First-principles data

Within r²SCAN+rVV10, coherently strained Ir on Rh(110) (remark: this method missed its lab check on wetting; the slab's magnetism may be an artefact) is found to have a ΔE per atom for adding monolayer 1 from unstrained bulk metal (< 0 for wetting) of 0.35 eV, an energy change per atom on transferring metal from its unstrained bulk to monolayer 2 of -0.08 eV, an energy change per atom on transferring metal from its unstrained bulk to monolayer 3 of 0.09 eV, a first-monolayer wetting energy per unit area relative to the bulk metal (negative = wetting) of 0.55 J m-2, an average energy per atom to desorb the whole first monolayer as free atoms of 7.23 eV and a burial energy per atom of the first monolayer, below the substrate's top layer of -0.41 eV.

Within RPBE, pseudomorphic Ni on Rh(110) (remark: the same calculation in r2SCAN+rVV10 missed its lab check on wetting) is found to have a ΔE per atom for adding monolayer 1 from unstrained bulk metal (< 0 for wetting) of -0.08 eV, an energy change per atom on transferring metal from its unstrained bulk to monolayer 2 of 0.19 eV, a first-monolayer wetting energy per unit area relative to the bulk metal (negative = wetting) of -0.12 J m-2, an average energy per atom to desorb the whole first monolayer as free atoms of 4.21 eV and a burial energy per atom of the first monolayer, below the substrate's top layer of 0.22 eV.

pseudomorphic Co on Ag(110) was studied in rev-vdW-DF2 (remark: the same calculation in r2SCAN+rVV10 missed its lab check on wetting), where its ΔE per atom for adding monolayer 1 from unstrained bulk metal (< 0 for wetting) equals 1.73 eV, its first-monolayer wetting energy per unit area relative to the bulk metal (negative = wetting) equals 2.32 J m-2, its average energy per atom to desorb the whole first monolayer as free atoms equals 3.44 eV and its burial energy per atom of the first monolayer, below the substrate's top layer equals -0.22 eV.

Within rev-vdW-DF2, a coherent epitaxial Pd layer on the clean θ-TaN(0001) surface with Ta as the outermost substrate layer (remark: the same calculation in r2SCAN+rVV10 missed its lab check on wetting) is found to have a ΔE per atom for adding monolayer 1 from unstrained bulk metal (< 0 for wetting) of -1.25 eV, an energy change per atom on transferring metal from its unstrained bulk to monolayer 2 of 0.06 eV, an energy change per atom on transferring metal from its unstrained bulk to monolayer 3 of 0.19 eV, a first-monolayer wetting energy per unit area relative to the bulk metal (negative = wetting) of -2.70 J m-2 and an average energy per atom to desorb the whole first monolayer as free atoms of 5.28 eV.

Within rev-vdW-DF2, pseudomorphic Mg on clean TiN(100) (remark: the same calculation in r2SCAN+rVV10 missed its lab check on wetting) is found to have a ΔE per atom for adding monolayer 1 from unstrained bulk metal (< 0 for wetting) of -0.06 eV, an energy change per atom on transferring metal from its unstrained bulk to monolayer 2 of 0.07 eV, an energy change per atom on transferring metal from its unstrained bulk to monolayer 3 of 0.07 eV, a first-monolayer wetting energy per unit area relative to the bulk metal (negative = wetting) of -0.10 J m-2 and an average energy per atom to desorb the whole first monolayer as free atoms of 1.43 eV.

coherently strained Cu on Ta(110) was studied in rev-vdW-DF2 (remark: the same calculation in r2SCAN+rVV10 missed its lab check on wetting), where its ΔE per atom for adding monolayer 1 from unstrained bulk metal (< 0 for wetting) equals -0.21 eV, its energy change per atom on transferring metal from its unstrained bulk to monolayer 2 equals 0.14 eV, its energy change per atom on transferring metal from its unstrained bulk to monolayer 3 equals 0.34 eV, its first-monolayer wetting energy per unit area relative to the bulk metal (negative = wetting) equals -0.43 J m-2, its average energy per atom to desorb the whole first monolayer as free atoms equals 3.81 eV and its burial energy per atom of the first monolayer, below the substrate's top layer equals 0.96 eV.

Within r²SCAN+rVV10, coherently strained Ti on Ru(0001) (remark: this method missed its lab check on wetting) is found to have a ΔE per atom for adding monolayer 1 from unstrained bulk metal (< 0 for wetting) of -0.32 eV, an energy change per atom on transferring metal from its unstrained bulk to monolayer 2 of 0.13 eV, an energy change per atom on transferring metal from its unstrained bulk to monolayer 3 of 0.21 eV, a first-monolayer wetting energy per unit area relative to the bulk metal (negative = wetting) of -0.82 J m-2, an average energy per atom to desorb the whole first monolayer as free atoms of 5.20 eV and a burial energy per atom of the first monolayer, below the substrate's top layer of -0.40 eV.

coherently strained Fe on W(100) was studied in rev-vdW-DF2 (remark: the same calculation in r2SCAN+rVV10 missed its lab check on wetting), where its ΔE per atom for adding monolayer 1 from unstrained bulk metal (< 0 for wetting) equals -0.59 eV, its energy change per atom on transferring metal from its unstrained bulk to monolayer 2 equals 0.08 eV, its energy change per atom on transferring metal from its unstrained bulk to monolayer 3 equals 0.15 eV, its first-monolayer wetting energy per unit area relative to the bulk metal (negative = wetting) equals -0.95 J m-2, its average energy per atom to desorb the whole first monolayer as free atoms equals 5.63 eV and its burial energy per atom of the first monolayer, below the substrate's top layer equals 0.86 eV.

Within rev-vdW-DF2, coherently strained Al on Mo(110) (remark: the same calculation in r2SCAN+rVV10 missed its lab check on wetting) is found to have a ΔE per atom for adding monolayer 1 from unstrained bulk metal (< 0 for wetting) of -0.82 eV, an energy change per atom on transferring metal from its unstrained bulk to monolayer 2 of -0.16 eV, a first-monolayer wetting energy per unit area relative to the bulk metal (negative = wetting) of -1.88 J m-2, an average energy per atom to desorb the whole first monolayer as free atoms of 4.17 eV and a burial energy per atom of the first monolayer, below the substrate's top layer of 0.80 eV.

Within r²SCAN+rVV10, pseudomorphic Ag on Ir(111) (remark: this method missed its lab check on wetting) is found to have a ΔE per atom for adding monolayer 1 from unstrained bulk metal (< 0 for wetting) of -0.23 eV, an energy change per atom on transferring metal from its unstrained bulk to monolayer 2 of 0.02 eV, an energy change per atom on transferring metal from its unstrained bulk to monolayer 3 of 0.08 eV, a first-monolayer wetting energy per unit area relative to the bulk metal (negative = wetting) of -0.58 J m-2, an average energy per atom to desorb the whole first monolayer as free atoms of 3.40 eV and a burial energy per atom of the first monolayer, below the substrate's top layer of 0.90 eV.

Within rev-vdW-DF2, pseudomorphic Mo on clean ZrN(100) (remark: the same calculation in r2SCAN+rVV10 missed its lab check on wetting) is found to have a ΔE per atom for adding monolayer 1 from unstrained bulk metal (< 0 for wetting) of 2.06 eV, an energy change per atom on transferring metal from its unstrained bulk to monolayer 2 of -0.94 eV, an energy change per atom on transferring metal from its unstrained bulk to monolayer 3 of 0.39 eV, a first-monolayer wetting energy per unit area relative to the bulk metal (negative = wetting) of 3.15 J m-2 and an average energy per atom to desorb the whole first monolayer as free atoms of 4.70 eV.

coherently strained Pt on Ir(110) was studied in rev-vdW-DF2 (remark: the same calculation in r2SCAN+rVV10 missed its lab check on wetting), where its ΔE per atom for adding monolayer 1 from unstrained bulk metal (< 0 for wetting) equals -0.53 eV, its energy change per atom on transferring metal from its unstrained bulk to monolayer 2 equals -0.10 eV, its energy change per atom on transferring metal from its unstrained bulk to monolayer 3 equals 0.09 eV, its first-monolayer wetting energy per unit area relative to the bulk metal (negative = wetting) equals -0.81 J m-2 and its burial energy per atom of the first monolayer, below the substrate's top layer equals 0.75 eV.

pseudomorphic Al on Pt(100) was studied in PBEsol (remark: the same calculation in r2SCAN+rVV10 missed its lab check on wetting), where its ΔE per atom for adding monolayer 1 from unstrained bulk metal (< 0 for wetting) equals -1.41 eV, its energy change per atom on transferring metal from its unstrained bulk to monolayer 2 equals -0.28 eV, its energy change per atom on transferring metal from its unstrained bulk to monolayer 3 equals -0.02 eV, its first-monolayer wetting energy per unit area relative to the bulk metal (negative = wetting) equals -2.94 J m-2, its average energy per atom to desorb the whole first monolayer as free atoms equals 5.22 eV and its burial energy per atom of the first monolayer, below the substrate's top layer equals -1.36 eV.

coherently strained Fe on Ir(111) was studied in RPBE (remark: the same calculation in r2SCAN+rVV10 missed its lab check on wetting), where its ΔE per atom for adding monolayer 1 from unstrained bulk metal (< 0 for wetting) equals 0.06 eV, its first-monolayer wetting energy per unit area relative to the bulk metal (negative = wetting) equals 0.14 J m-2, its average energy per atom to desorb the whole first monolayer as free atoms equals 4.21 eV and its burial energy per atom of the first monolayer, below the substrate's top layer equals -0.39 eV.

Within r²SCAN+rVV10, pseudomorphic Rh/ML-WS2, where ML denotes a single layer of WS2 (remark: this method missed its lab check on wetting) is found to have a ΔE per atom for adding monolayer 1 from unstrained bulk metal (< 0 for wetting) of 2.04 eV, an energy change per atom on transferring metal from its unstrained bulk to monolayer 2 of 0.69 eV, an energy change per atom on transferring metal from its unstrained bulk to monolayer 3 of 0.62 eV, a first-monolayer wetting energy per unit area relative to the bulk metal (negative = wetting) of 3.75 J m-2 and an average energy per atom to desorb the whole first monolayer as free atoms of 3.75 eV.

Within PBEsol, pseudomorphic V on monolayer h-BN (remark: the same calculation in r2SCAN+rVV10 missed its lab check on wetting) is found to have a ΔE per atom for adding monolayer 1 from unstrained bulk metal (< 0 for wetting) of 1.28 eV, an energy change per atom on transferring metal from its unstrained bulk to monolayer 2 of 0.40 eV, an energy change per atom on transferring metal from its unstrained bulk to monolayer 3 of 0.23 eV and a first-monolayer wetting energy per unit area relative to the bulk metal (negative = wetting) of 3.78 J m-2.

coherently strained Rh on Cu(100) was studied in PBEsol (remark: the same calculation in r2SCAN+rVV10 missed its lab check on wetting; a stack has a lower form in a 2×2 cell), where its ΔE per atom for adding monolayer 1 from unstrained bulk metal (< 0 for wetting) equals 0.54 eV, its energy change per atom on transferring metal from its unstrained bulk to monolayer 2 equals 0.21 eV, its first-monolayer wetting energy per unit area relative to the bulk metal (negative = wetting) equals 1.36 J m-2, its average energy per atom to desorb the whole first monolayer as free atoms equals 6.14 eV and its burial energy per atom of the first monolayer, below the substrate's top layer equals -0.18 eV.

Mo grown pseudomorphically on TiN(111), with O filling all sites of the next N layer was studied in r²SCAN+rVV10 (remark: this method missed its lab check on wetting; an idealized termination), where its ΔE per atom for adding monolayer 1 from unstrained bulk metal (< 0 for wetting) equals 2.35 eV, its energy change per atom on transferring metal from its unstrained bulk to monolayer 2 equals -0.24 eV, its energy change per atom on transferring metal from its unstrained bulk to monolayer 3 equals 0.75 eV, its first-monolayer wetting energy per unit area relative to the bulk metal (negative = wetting) equals 4.87 J m-2 and its average energy per atom to desorb the whole first monolayer as free atoms equals 3.64 eV.

coherently strained Mo on W(110) was studied in RPBE (remark: the same calculation in r2SCAN+rVV10 missed its lab check on wetting), where its ΔE per atom for adding monolayer 1 from unstrained bulk metal (< 0 for wetting) equals -0.19 eV, its energy change per atom on transferring metal from its unstrained bulk to monolayer 2 equals -0.01 eV, its energy change per atom on transferring metal from its unstrained bulk to monolayer 3 equals -0.02 eV, its first-monolayer wetting energy per unit area relative to the bulk metal (negative = wetting) equals -0.41 J m-2, its average energy per atom to desorb the whole first monolayer as free atoms equals 5.84 eV and its burial energy per atom of the first monolayer, below the substrate's top layer equals 0.16 eV.

coherently strained Al on Ag(100) was studied in rev-vdW-DF2 (remark: the same calculation in r2SCAN+rVV10 missed its lab check on wetting), where its ΔE per atom for adding monolayer 1 from unstrained bulk metal (< 0 for wetting) equals 0.05 eV, its energy change per atom on transferring metal from its unstrained bulk to monolayer 2 equals -0.15 eV, its energy change per atom on transferring metal from its unstrained bulk to monolayer 3 equals 0.06 eV, its first-monolayer wetting energy per unit area relative to the bulk metal (negative = wetting) equals 0.09 J m-2, its average energy per atom to desorb the whole first monolayer as free atoms equals 3.30 eV and its burial energy per atom of the first monolayer, below the substrate's top layer equals -0.27 eV.

pseudomorphic Ru on Au(110) was studied in RPBE (remark: the same calculation in r2SCAN+rVV10 missed its lab check on wetting), where its ΔE per atom for adding monolayer 1 from unstrained bulk metal (< 0 for wetting) equals 2.04 eV, its energy change per atom on transferring metal from its unstrained bulk to monolayer 2 equals 0.59 eV, its first-monolayer wetting energy per unit area relative to the bulk metal (negative = wetting) equals 2.62 J m-2, its average energy per atom to desorb the whole first monolayer as free atoms equals 3.94 eV and its burial energy per atom of the first monolayer, below the substrate's top layer equals -0.52 eV.

pseudomorphic Hf on V(100) was studied in RPBE (remark: the same calculation in r2SCAN+rVV10 missed its lab check on wetting; the slab's magnetism may be an artefact), where its ΔE per atom for adding monolayer 1 from unstrained bulk metal (< 0 for wetting) equals -0.23 eV, its energy change per atom on transferring metal from its unstrained bulk to monolayer 2 equals 0.31 eV, its energy change per atom on transferring metal from its unstrained bulk to monolayer 3 equals 0.00 eV, its first-monolayer wetting energy per unit area relative to the bulk metal (negative = wetting) equals -0.41 J m-2, its average energy per atom to desorb the whole first monolayer as free atoms equals 6.13 eV and its burial energy per atom of the first monolayer, below the substrate's top layer equals 0.92 eV.

Within PBEsol, coherently strained Ta on Ru(0001) (remark: the same calculation in r2SCAN+rVV10 missed its lab check on wetting) is found to have a ΔE per atom for adding monolayer 1 from unstrained bulk metal (< 0 for wetting) of 0.21 eV, an energy change per atom on transferring metal from its unstrained bulk to monolayer 2 of 0.31 eV, an energy change per atom on transferring metal from its unstrained bulk to monolayer 3 of 0.46 eV, a first-monolayer wetting energy per unit area relative to the bulk metal (negative = wetting) of 0.55 J m-2, an average energy per atom to desorb the whole first monolayer as free atoms of 8.72 eV and a burial energy per atom of the first monolayer, below the substrate's top layer of -0.09 eV.

Within r²SCAN+rVV10, coherently strained Rh on Ru(0001) (remark: this method missed its lab check on wetting) is found to have a ΔE per atom for adding monolayer 1 from unstrained bulk metal (< 0 for wetting) of -0.30 eV, an energy change per atom on transferring metal from its unstrained bulk to monolayer 2 of 0.06 eV, an energy change per atom on transferring metal from its unstrained bulk to monolayer 3 of 0.03 eV, a first-monolayer wetting energy per unit area relative to the bulk metal (negative = wetting) of -0.75 J m-2, an average energy per atom to desorb the whole first monolayer as free atoms of 6.08 eV and a burial energy per atom of the first monolayer, below the substrate's top layer of 0.45 eV.